[transition-state theory on rev-vdW-DF2//r²SCAN+rVV10] adsorbate-free Si(001)-(2×1) strained biaxially by −1.5% in the surface plane, reaction GeH4(g) → GeH3* + H* (dissociative adsorption) at the two atoms of one dimer (bare Si and bare Si), 2.29 nm² simulation cell (remark: r2SCAN+rVV10 missed its lab check on barriers): log10 of the surface reaction rate constant in s⁻¹, starting from the adsorbed state, at 800 °C = 10.4, log10 of the surface reaction rate constant in s⁻¹, starting from the adsorbed state, at 1000 °C = 10.6